Computed values

Q: What does mTASK give for ordered RbTe0.5Se0.5S2 in P1?
A: The calculated bandgap is 2.16 eV.

Task: estimate the DFT-r2SCAN result for CuCeSi in No. 194 (remark: doubtful: it includes the strain energy of another functional's geometry).
Answer: formation energy from the elements -0.59 eV/atom

Q: What does PET-OMat-S (machine-learned potential) give for NiPtAuZn in P4/mmm (1 + 1 superlattice)?
A: The bulk modulus K is 163 GPa.

Q: What does revTPSS give for A15 PdV$_{3}$?
A: The N(E) within ~0.4 eV of E$_{F}$ is 1.349 states/eV per atom.

Task: estimate the MS2 result for B2 PdAl in Pm-3m.
Answer: atomic volume 14.2 Å³ per atom

Task: estimate the DFT-PBEsol result for MoTi$_{4}$ in No. 87.
Answer: N(E) within ~0.4 eV of E$_{F}$ 1.494 states/eV per atom

Task: estimate the DFT-r2SCAN result for TiHfGe in No. 127 (periodic 1/1 multilayer).
Answer: ρ$_{calc}$ 9.335 g/cc, mean distance to the closest neighbouring atom 2.661 angstrom, lattice parameter along the a axis 6.405 angstrom, unit cell dimension c 5.186 angstrom, average distance d$_{avg}$ from Hf to the 15 nearest atoms 3.124 angstrom and average distance d$_{avg}$ from Ti to the 15 nearest atoms 3.115 angstrom

Task: estimate the DFT-r2SCAN result for AlB2-type LuB$_{2}$.
Answer: formation energy from the elements -0.78 eV/atom

Task: estimate the DFT-HSE06 result for CuRbC$_{2}$ in No. 131 (remark: doubtful).
Answer: hole effective mass m$_{h}$* harmonically averaged over directions 1.224 m_0

Task: estimate the MS-B86bl result for Pt$_{6}$FeCr in No. 123 (periodic 1/1 multilayer).
Answer: formation energy from the elements -0.30 eV/atom

Q: What does rev-vdW-DF2 give for PtTaSe$_{4}$ in No. 164 (periodic 2/2 multilayer)?
A: The formation energy from the elements is -0.55 eV/atom.

Task: estimate the DFT-r2SCAN result for BiAg$_{2}$Sb in No. 28 (periodic 2/2 multilayer).
Answer: average distance d$_{avg}$ from Sb to the 12 nearest atoms 3.415 angstrom